Calculated properties

compound; system; method; remark; q_Bader(attacked Al) [e]; q_Bader(leaving O) [e]
amorphous-phase Zr2Al2O7; reaction Al-O + HCl → Al-Cl + H-O of one molecule with one Al-O bond, at one 1.74 Å bond picked for a low transition state, with the attacked Al bonded to 4 O, and the leaving O to 2 Al and 1 Zr at angles of 115° and 129° to the bond, before the molecule comes; r2SCAN+rVV10; a learned potential made the glass; 2.48; -1.58